r²SCAN+rVV10 shifted to the HSE06 gap gives Pb$_2$MgCl$_6$ (P4$_2$/mnm) an ordinary-ray index of refraction at a wavelength of 589 nm of 1.97 and a refractive index along the c axis at 589 nm of 2.02. r²SCAN shifted to the HSE06 gap gives K$_2$NaPaO$_4$ (P2/m) a refractive index at 589 nm for light polarized at 52° to a of 1.70, a refractive index n$_b$ at 589 nm of 1.79 and a refractive index at 589 nm at 35° to the c axis of 1.83. In experiments on Se (P3121), the refractive index is 2.98 (at 488 nm, in the basal plane) and the refractive index is 3.41 (single crystal, at 10600 nm, along c, 298 K). r²SCAN+rVV10 shifted to the HSE06 gap gives Se (P2$_1$2$_1$2$_1$) a refractive index for 589 nm light polarised parallel to the a-axis of 3.06, a refractive index n$_b$ at 589 nm of 3.06 and a refractive index along the c axis at 589 nm of 2.94. r²SCAN shifted to the HSE06 gap predicts that NaAlB14 (Imma) has a refractive index for 589 nm light polarised parallel to the a-axis of 2.97, a refractive index n$_b$ at 589 nm of 2.98 and a refractive index along the c axis at 589 nm of 2.92. r²SCAN shifted to the HSE06 gap gives Sr$_2$PtN$_2$ (I4/mmm) an ordinary-ray index of refraction at a wavelength of 589 nm of 3.32 and a refractive index along the c axis at 589 nm of 5.69. In experiments on Na2Co(SO4)2·4H2O (P21/c), the refractive index is 1.522 (at 589 nm, greatest principal value). r²SCAN+U shifted to the HSE06 gap gives cobaltoblödite (Na$_2$Co(SO$_4$)$_2$·4H$_2$O) a refractive index at 589 nm at 28° to the c axis of 1.54, a refractive index at 589 nm for light polarized at 38° to a of 1.55 and a refractive index n$_b$ at 589 nm of 1.56. r²SCAN+rVV10 shifted to the HSE06 gap predicts that Tl3NpCl6 (P21/c) has a refractive index at 589 nm at 12° to the c axis of 1.92, a refractive index at 589 nm for light polarized at 18° to a of 1.94 and a refractive index n$_b$ at 589 nm of 1.99. r²SCAN+U shifted to the HSE06 gap predicts that CsZnMnF$_6$ (Imma) has a refractive index for 589 nm light polarised parallel to the a-axis of 1.56, a refractive index n$_b$ at 589 nm of 1.50 and a refractive index along the c axis at 589 nm of 1.56.